{"compound": "TiNi6Ge6", "space_group": "P6/mmm, no. 191", "method": "GGA-PBEsol", "net spin moment [μB/atom]": 0.06}
{"compound": "TaMo2", "space_group": "I4/mmm", "system": "neutral Ta-on-Mo antisite, 27-atom cell", "method": "vdW-DF-cx", "average DOS within approximately ±0.4 eV of the Fermi level [states/eV per atom]": 0.508}
{"compound": "L12 FePd3", "space_group": "Pm-3m, no. 221", "system": "Al_Fe, 1 out of 8", "method": "PBEsol+DMFT", "largest persistent d-electron local moment in the paramagnet [Bohr magnetons]": 3.016, "highest instantaneous on-site magnetic moment of the d electrons [Bohr magnetons]": 3.124}
{"compound": "potassium hexafluoroiridate(V)", "system": "thin film exposing the (11-20) face, film thickness ~8 Å, plane indexed on the ordered lattice, Cl replacing the outermost F atoms", "method": "GGA-PBEsol", "remark": "doubtful", "net spin moment [μB/atom]": 0.25}
{"compound": "Ti3B4", "space_group": "C2/m", "system": "C substituting for B (3-fold site), 1 in 20", "method": "GGA-PBEsol", "substitutional energy [eV]": 0.73}
{"compound": "NbMoS2Se2", "space_group": "P-6m2", "system": "In substituting for Mo, 1 in 4", "method": "TPSS", "remark": "doubtful: the cells may differ in a second way, such as a distortion that only some of them made, so their differences needn't come from the stated change", "average DOS within approximately ±0.4 eV of the Fermi level [states/eV per atom]": 0.666}
{"compound": "InSbO4", "space_group": "Cmmm", "method": "r²SCAN", "cell parameter a [Å]": 6.667, "length of lattice vector b [Å]": 6.969, "lattice parameter c [Å]": 3.188, "mass density [g/cc]": 6.740, "average nearest-neighbor distance ⟨d_NN⟩ [Å]": 2.004, "average distance d_avg from Sb to the 6 nearest atoms [Å]": 2.007, "lab value": "InSbO4 (monoclinic): density = 6.89 g/cm³"}
{"compound": "Cs2LiAgBr2Cl2", "space_group": "Pmm2, no. 25", "method": "HSE", "median photon energy hν for optical transitions [eV]": 10.43}
{"compound": "Ruddlesden-Popper strontium orthotitanate", "space_group": "I4/mmm, no. 139", "system": "Gd_Ti, 1 out of 5", "method": "PET-OMat-S (machine-learned potential)", "substitutional energy [eV]": 2.83}
{"compound": "A15 Mo3Pt", "space_group": "Pm-3n", "system": "Si substituting for Pt, 1 in 8", "method": "r²SCAN", "average DOS within approximately ±0.4 eV of the Fermi level [states/eV per atom]": 0.884}
{"compound": "Sc4CoCu3", "space_group": "P4/mmm, no. 123", "system": "(110) surface plane, 6.7 Å slab", "method": "HSE", "remark": "doubtful", "work function φ [eV]": 3.48}
{"compound": "LiDySe2", "space_group": "R-3m, no. 166", "method": "r²SCAN", "calculated bandgap energy [eV]": 0.00}
{"compound": "La2RuAlO6", "space_group": "R-3, no. 148", "method": "r²SCAN", "net spin moment [μB/atom]": 0.10}
{"compound": "Cd4FeOSe4", "space_group": "I-4, no. 82", "system": "(100) surface plane, 4.5 Å slab", "method": "r²SCAN+rVV10", "remark": "doubtful: it includes the strain energy of another functional's geometry", "surface energy γ [J/m^2]": 0.68}
{"compound": "Hf2CoAu", "space_group": "P2_1/m, no. 11", "system": "(010) surface plane, 8.3 Å slab", "method": "r²SCAN", "surface energy γ [J/m^2]": 2.06}
{"compound": "ZnAl3", "space_group": "P4/mmm, no. 123", "method": "r²SCAN+D3(BJ)-ATM", "V/N [Å³/atom]": 15.4}
{"compound": "SrPd2Ga", "space_group": "C2/m, no. 12", "system": "Zn_Ga (site 2 of 2), 1 out of 9", "method": "GGA-PBEsol", "average DOS within approximately ±0.4 eV of the Fermi level [states/eV per atom]": 0.385}
{"compound": "Hf2ZrSnSe8", "space_group": "P2/m", "system": "P substituting for Se (site 2 of 4), 1 in 16", "method": "rVV10", "substitutional energy [eV]": 1.79}
{"compound": "Hg2Zn3SeTe4", "space_group": "R3m, no. 160", "system": "(11-20) surface plane, 6.5 Å slab", "method": "HISS", "electron affinity [eV]": 3.73}
{"compound": "Al5N4P", "space_group": "I-4m2", "system": "neutral N interstitial, 50-atom cell, from the pure elements", "method": "LDA", "remark": "doubtful: it includes the strain energy of another functional's geometry", "ΔE_f [eV]": -0.86}
{"compound": "CdSiSb2", "space_group": "I-42d", "system": "Ga substituting for Si, 1 in 8", "method": "r²SCAN+D3(BJ)-ATM", "calculated widest gap in the density of states around E_F [eV]": 0.606, "calculated HOMO-LUMO energy gap ΔE_HL [eV]": 0.000}
{"compound": "La2RhPtP2", "space_group": "P-6m2", "system": "(11-20) surface, 6.2 Å film", "method": "r²SCAN+D3(BJ)", "work function φ [eV]": 3.50}
{"compound": "SrAuIn", "space_group": "Pnma, no. 62", "method": "TASK", "average DOS within approximately ±0.4 eV of the Fermi level [states/eV per atom]": 0.400}
{"compound": "Sc5Ru4Au", "space_group": "P4/mmm, no. 123", "system": "(101) surface plane, 9.4 Å slab", "method": "GGA-PBEsol", "surface energy γ [J/m^2]": 2.32}